DFT results

- CdGeAs₂ (space group Amm2): DFT-PBEsol volume per atom 25.6 Å³ per atom
- Na₃PTe₄ (space group Pmn2₁): r2SCAN+D3(BJ) (remark: doubtful: it includes the strain energy of another functional's geometry) formation energy per atom -0.57 eV per atom
- PbCa3O4 (space group Pm-3m): PBEsol+D3 (remark: without LO-TO splitting) maximum zone-center phonon frequency (no LO-TO splitting) 323 cm-1
- Mo2W2S7Te (space group P3m1): GFN1-xTB (tight binding) (remark: doubtful: it relaxed to a cell whose proportions differ from the given one's by over 8%) lowest zone-center optical phonon frequency (negative if imaginary) 14.84 cm-1
- Fe₆BSi₂ (space group P6̄2m): PET-OMat-S (machine-learned potential) stiffness matrix element C44 118.3 GPa, ν_VRH 0.303, polycrystalline longitudinal sound velocity 6.603 km/s, aggregate shear-wave velocity V_S 3.508 km/s, θ_D from elastic constants 529.6 K
- Nb₂TaSiC₄ (space group P3m1), P3m1 atomic arrangement with 30% mixed pairs: BEEF-vdW (remark: doubtful: it includes the strain energy of another functional's geometry) formation energy per atom 0.04 eV per atom
- Pb₇SSe₅Te (space group R3m): PET-OMAD-S (machine-learned potential) stiffness matrix element C44 41.73 GPa, ν_VRH 0.298, polycrystalline longitudinal sound velocity 3.053 km/s, aggregate shear-wave velocity V_S 1.638 km/s, θ_D from elastic constants 177.9 K
- In₅Ag₂ (space group C2/m): DFT-PBEsol average distance from the Ag site to its 6 nearest neighbors 2.922 Å